Simulation summary

At the DFT (r2SCAN) level, Hf diffusion by exchange with a vacancy in Os [P6_3/mmc] (on the Os sublattice, in a pair with one Os vacancy) shows a Bader charge of Hf in the lowest-energy configuration of 1.72 e, a magnetic moment of Hf in the lowest-energy state of 0 Bohr magnetons, a ΔV_rel (ground state) of 1.3 Å³ and a shortest Hf-Os distance in the lowest-energy state of 2.68 Å. According to r2SCAN on r2SCAN+rVV10 geometries, a surface Hf atom (bonded to 6 O and H, and to C of the adsorbate; 1.6 Å below the adsorbate-free surface's top heavy atom) beside intact adsorbed HfCp2Me2 on hydroxylated monoclinic HfO2(-111), with 2.3 terminal OH and 2.3 bridging OH per nm² (coverage 0.76 per nm²) has a ground-state QTAIM charge of Hf of 2.64 e and a final-state Bader charge of Hf, including the core-hole charge of 2.75 e. At the DFT (r2SCAN) level, Si on the Hf site neighboring an O-site vacancy (Si_Hf–V_O) in HfSiO4 [I4_1/amd] (charge -2, atom: Hf with 7 O at 2.03 to 2.34 Å, 2.2 Å from the defect) shows a Hf Bader charge q (ground state) of 2.61 e and a Bader charge difference Δq of Hf (defective minus pristine crystal) of -0.13 e. According to DFT (r2SCAN), a Hf atom (bonded to 1 N at 2.01 Å and 6 O at 2.10 to 2.38 Å; bonded to the added N; 2.9 Å into the orthorhombic Hf0.5Zr0.5O2 from the electrode's outer plane that the polarization points towards) at N on O's site (4.0 Å into the orthorhombic Hf0.5Zr0.5O2 from the electrode's outer plane that the polarization points towards) in a stack of TiN(111)/o-Hf0.5Zr0.5O2/TiN(111) capacitor with 5.6 excess O atoms/nm² (remark: one small model of the interface; the oxide has a head-to-head domain wall) has a ground-state QTAIM charge of Hf of 2.62 e and an increase in electron population on the core-hole atom from states within about 1 eV of the Fermi energy of 0.57.